Simulation summary

compacted amorphous SiO2, one H2O molecule, energetically preferred site in one glass model, centered 1.6 Å from the nearest atom of the unperturbed network, closest approach H–O at 1.64 Å by PBE0-D3(BJ) on r2SCAN+rVV10 geometries (remark: not checked against measurements; the glass is a bond-switching model) -> E_sol (vs. free gas, < 0 if bound) -0.54 eV
Ru(0001) (clean surface), tricarbonyl(trimethylenemethane)ruthenium adsorbed on a full inhibitor layer of benzenethiol (bound by PhSH → C6H5* + S* + ½ H2; 1.9 per nm²), less one molecule per cell,, A = 1.57 nm² per cell by rev-vdW-DF2//r2SCAN+rVV10 (remark: not checked against measurements) -> adsorption energy for molecular (undissociated) adsorption, negative if favourable -3.34 eV
amorphous InGaZnO4, O atom (bonded to 3 In and 1 Zn at 1.89 to 2.27 Å), defect-free, quenched sample 8 by r2SCAN with semicore states (remark: such values missed their lab check; a learned potential made the glass) -> C_Q(¹⁷O) 2.14 MHz
hydroxylated (-111) surface of monoclinic HfO2 with 2.3 terminal OH/nm² and 2.3 bridging OH/nm², band of the bend of OH bonded to two Hf (the highest in wavenumber of 4 such; one mode per cell) at the reacting site after the step O-H* + SiMe3(NMe2) → O-SiMe3* + HNMe2, in-plane cell area of 1.3 nm² by PBEsol (remark: not checked against measurements; the product may have lower forms; rough, from few k-points) -> in-plane infrared intensity Ix + Iy per cell 98 km/mol
Cl-terminated Si(100)-(2×1), one Cl per surface dimer atom, reaction SnCl4 → SnCl3* + Cl* (opening one of the surface's Si-Si bonds), 1.18 nm² slab cell, gas phase at 10 Pa by transition-state theory on rev-vdW-DF2//r2SCAN+rVV10 (remark: this method missed its lab check on sticking probabilities; a lower path may exist; its electronic state is in doubt; the product can fall back, so it assumes a further step that takes 1 s) -> base-10 logarithm of the per-site net rate in s⁻¹ at 150 °C, assuming no competing reactions -27.5, base-10 logarithm of the per-site net rate in s⁻¹ at 250 °C, assuming no competing reactions -24.7, base-10 logarithm of the per-site net rate in s⁻¹ at 350 °C, assuming no competing reactions -22.7, base-10 logarithm of the per-site net rate in s⁻¹ at 450 °C, assuming no competing reactions -21.2
conversion of singlet distorted octahedral [ReO3Cl(H2O)2] to singlet trigonal bipyramidal [ReO3Cl(H2O)] in aqueous solution, water gained or lost referenced to the liquid by LC-ωPBE-D3(BJ)/SMD//B3LYP-D4 with no outer waters (remark: not checked against measurements) -> ΔG⦵ at 25 °C 2.1 kJ/mol
TiN in Fm-3m, free-standing 1.2 nm thick (110) film, 8-layer slab by PBEsol on rescaled r2SCAN geometries (remark: this method missed its lab check on elements' work functions) -> workfunction ϕ 3.19 eV
Mg2Hg in Pnma, r2SCAN cell and atomic positions, with c > a > b by r²SCAN -> ballistic conductance per unit area across the (111) plane 0.598 ×10¹⁵ S/m²